Calculated properties

With TM, we obtain for the (010) CsRbPdSe2 surface (space group #44) (d_slab = 11.4 Å) an IP of 3.85 eV.
Calculations on the (010) thallium(III) fluoride surface (space group #62) (d_slab = 3.5 Å) with PBEsol yield an IP of 9.65 eV.
Calculations on the (11-20) AlSiCN surface (space group #156) (d_slab = 7.7 Å) with HSE06 yield an IP of 5.69 eV.
With HISS, we obtain for a nanosheet of Sb2SSeTe (space group #12) (3-layer-thick film) an IP of 5.17 eV.
With optB88-vdW, we obtain for the (100) Rb2CaCl2I2 surface (space group #139) (d_slab = 5.3 Å) an IP of 5.77 eV.
Calculations on the (110) SrAuBi surface (space group #216) (d_slab = 7.5 Å) with BEEF-vdW yield an IP of 4.04 eV.
Calculations on the (10-10) barium zirconate surface (space group #167) (d_slab = 3.4 Å) with r2SCAN yield an IP of 5.71 eV.
Calculations on the (100) CsAlH2 surface (space group #63) (d_slab = 8.9 Å) with r2SCAN+SOC yield an IP of 2.25 eV.